Computed values

r2SCAN run on Sr3Ag3Au8 (No. 71) finished: unscreened Drude ħω_p = 4.40 eV, lowest principal unscreened plasma frequency = 3.62 eV, −ε1/ε2 at 633 nm = 0.82, solar absorptance αs (opaque) = 36 %, fraction of daylight transmitted by a 10-nm-thick film = 39 %, spectral width of the indefinite-permittivity range = 0.00 eV
r2SCAN+rVV10 run on NdTbH2I4 (P-6m2) finished: average atomic basin volume of neodymium from Bader analysis = 18.7 Å3, average atomic basin volume of terbium from Bader analysis = 16.5 Å3, average atomic basin volume of hydrogen from Bader analysis = 8.4 Å3, average atomic basin volume of iodine from Bader analysis = 42.0 Å3
r2SCAN run on Hf4PdAu (P4/mmm) finished: Hf 5d contribution to N(EF) in states per eV per Hf atom = 0.63, Pd 4d contribution to N(EF) in states per eV per Pd atom = 0.33, Au 5d contribution to N(EF) in states per eV per Au atom = 0.11
r2SCAN run on Pt2NiGe (No. 140) finished: computed band gap including spin-orbit coupling = 0.00 eV
r2SCAN run on Cs2K2OsO4 (No. 12) finished: valence-band separation Ev1 − Ev2 within the VBM spin channel = 0.00 eV
r2SCAN run on BaAuGe (No. 187) finished: real part of the dielectric function at 633 nm = -3.4, imaginary permittivity ε″ at 633 nm = 13
r2SCAN run on La2Au4Ga3Sb (P-4m2) finished: shortest Au–Ga bond length = 2.50 Å, shortest Au–Sb bond length = 2.76 Å, shortest La–Ga bond length = 3.40 Å
r2SCAN run on WRu7 (P-6m2) finished: elastic constant C11 = 587 GPa, elastic constant C12 = 204 GPa, elastic constant C13 = 196 GPa, elastic constant C33 = 664 GPa, elastic constant C44 = 192 GPa